Computed values

Ni2Pt2Fe(11-20) surface (space group R3m) (5.3 Å thick) was studied in r2SCAN+rVV10, where its net spin moment equals 1.1 Bohr magnetons per atom.

Within DFT (r2SCAN), RuSr2BaSb2O6 (space group P3m1) is found to have a density of states within about 0.4 eV of the Fermi energy of 0.301 states/eV per atom.

Within DFT (r2SCAN), Pd_{Al}^0 (13-fold site) in Al4Pd2RuLa (space group R-3m) (supercell of 32 atoms) is found to have a mean radial shift ⟨Δr⟩ of the defect's first neighbours (negative if inward) of 0.008 Å and a maximum displacement of a host atom from its unrelaxed position of 0.144 Å.

Within DFT (r2SCAN), Se_{S} in Sc4SbS2 (space group P2_1/m) (sublattice concentration 1/8) is found to have a lattice parameter a of 3.825 Å, a b of 12.47 Å, a lattice parameter c of 6.361 Å, an avg. dopant–NN distance (6 neighbors) of 2.653 Å and a per-atom volume change ΔV/V0 of 1.268 %.

Within GAM, PtLa2As2(10-10) surface (space group P6_3/mmc) (11.3 Å thick) is found to have a work function Φ of 3.0 eV.

Within DFT (r2SCAN), V_{Sr}^0 in strontium iron niobate (Sr2FeNbO6) (space group P2_1/c) (40-atom simulation cell, with respect to the elemental phases) (remark: not the ground state; doubtful: it includes the strain energy of another functional's geometry) is found to have a defect formation enthalpy ΔHf of 8.2 eV.

CuTe2Se2 (space group C2/c) was studied in DFT (LDA) (remark: doubtful: it includes the strain energy of another functional's geometry), where its E_f equals 0.1 eV atom⁻¹.

Zr4Zn2S (space group C2/m) was studied in PET-OMAD-S (machine-learned potential), where its mean atomic volume equals 19 Å³ per atom.

Al4Co3 (space group R3m) was studied in DFT (PBEsol), where its mean atomic volume equals 13 Å³ per atom.

Within hybrid DFT (HSE06), InZnZr4(110) surface (space group C2/m) (14.5 Å thick) is found to have a work function Φ of 3.7 eV.

Pd_{Ge} in Hf2Ge (space group I4/mcm) (Pd doping level: 12.5%) was studied in DFT (r2SCAN), where its density of states within about 0.4 eV of the Fermi energy equals 0.565 states/eV per atom.

Within DFT (PBEsol), AlMo4Nb5(110) surface (space group P4/mmm) (9.1 Å thick) is found to have a surface energy γ of 2.6 J m-2.

Within hybrid DFT (HSE06), 4H-Ge (space group P63/mmc) is found to have a computed energy gap of 0.6 eV.

Within DFT (PBEsol), diamond cubic elemental silicon(311) surface (d_slab = 16.4 Å, hydrogen termination) is found to have an excess energy per unit surface area vs. the bulk and free H2 molecules of 0.396 J m-2.

Within DFT (PBEsol), Pd4Bi3 (space group I4/mmm) is found to have a mean atomic volume of 20 Å³ per atom.

BiYO3(10-11) surface (space group R-3) (9.8 Å thick) was studied in MACE-MPA-0 (machine-learned potential), where its surface energy γ equals 0.7 J m-2.

V_{Mn}^0 (next to 10 Mn and 2 Si) in Mn8Si (space group I4/mmm) (27-atom host supercell, Mn-rich regime) was studied in DFT (PBEsol) (remark: doubtful), where its defect formation enthalpy ΔHf equals 2.4 eV.

CuMoZr2(110) surface (space group P4/mmm) (9.4 Å thick) was studied in DFT (r2SCAN), where its density of states within about 0.2 eV of the Fermi energy equals 0.963 states/eV per atom.

Within BLYP, Ag_{Ge} in chalcopyrite cadmium germanium diarsenide (space group I-42d) (sublattice concentration 1/8) is found to have a computed HOMO-LUMO energy gap ΔEHL of 0.000 eV.

Au_{i}^0 in BiAu2In (space group Pm) (supercell of 24 atoms) was studied in DFT (r2SCAN), where its density of states within about 0.4 eV of the Fermi energy equals 0.359 states/eV per atom.

Pd_{Cu} (site 2 of 5) in Cu10ZrSr (space group Pmmm) (sublattice concentration 1/20) was studied in DFT (r2SCAN), where its ΔE_sub equals -1.0 eV.

The (110) surface of CaSiN2 (space group I-42d) (5.5 Å film) was studied in MS1, where its electron affinity equals 1.5 eV.

Within DFT (r2SCAN), Zn substituting for Al in SrAl2S4 (space group Cccm) (1 in 12) (remark: doubtful) is found to have a net spin magnetic moment per cell of 0.500 Bohr magnetons and a largest local magnetic moment (spin contribution) of 0.103 Bohr magnetons.

Ni2ScLaSi2(11-20) surface (space group P-3m1) (6.2 Å thick) was studied in hybrid DFT (HSE06) (remark: doubtful: it includes the strain energy of another functional's geometry), where its surface energy γ equals 1.7 J m-2.

A two-dimensional crystal of PtHfS3Se (space group Pm) (2L) was studied in HSE03, where its computed minimum direct band gap equals 1.623 eV and its harmonic mean of the directional hole effective masses equals 0.610 m_e.

Within DFT (r2SCAN), N_{O} (next to 3 Ga and 1 Ni) in nickel gallium oxide (NiGa2O4) (space group Imma) (sublattice concentration 1/16) (remark: not the ground state) is found to have a net spin magnetic moment per cell of 7 Bohr magnetons and a largest local magnetic moment (spin contribution) of 1.665 Bohr magnetons.

A (100) film of CoAu2Zn5 (about 8 Å thick (on the ordered crystal's own axes)) was studied in DFT (r2SCAN), where its density of states within about 0.2 eV of the Fermi energy equals 0.341 states/eV per atom.

Within PET-MAD-S 1.6+D3(BJ) (machine-learned potential), ordered SnS1.5Se0.5 (space group Cm) is found to have an E_f of -0.6 eV atom⁻¹.

Within DFT (r2SCAN), V_{B}^0 in Pt7CaBa2B2 (space group C2/m) (36-atom simulation cell, with respect to the elemental phases) is found to have a defect formation enthalpy ΔHf of 1.3 eV.

RuMgSi4 (space group Fmmm) was studied in WC, where its density of states within about 0.4 eV of the Fermi energy equals 0.170 states/eV per atom.

Within hybrid DFT (HSE06), Pd_{Ru} in CoRu2 (space group P-3m1) (sublattice concentration 1/18) (remark: doubtful) is found to have a ΔE_sub of 0.1 eV.

P substituting for Ge (site 3 of 6) in Sn2SiGe3 (space group P1) (1 in 12) was studied in hybrid DFT (HSE06), where its computed HOMO-LUMO energy gap ΔEHL equals 0.000 eV.